NbRh3 (P6_3/mmc), (11-20) top surface, current along [0001], single crystal with fully diffuse surfaces by r²SCAN + a Boltzmann size-effect model (remark: not checked against measurements; its bulk resistivity comes from a calculation that missed its lab check) → electrical resistivity as a 5 nm thin film at 295 K 15.0 μΩ-cm, electrical resistivity as a 10 nm thin film at 295 K 12.8 μΩ-cm, electrical resistivity as a 20 nm thin film at 295 K 11.6 μΩ-cm
CsCl-type RhZn, averaged over orientations, single crystal with fully diffuse surfaces by RPBE + a Boltzmann size-effect model (remark: not checked against measurements; its bulk resistivity comes from a calculation that missed its lab check) → electrical resistivity as a 5 nm thin film at 295 K 12.7 μΩ-cm, electrical resistivity as a 10 nm thin film at 295 K 9.31 μΩ-cm, electrical resistivity as a 20 nm thin film at 295 K 7.46 μΩ-cm, electrical resistivity as a 50 nm thin film at 295 K 6.31 μΩ-cm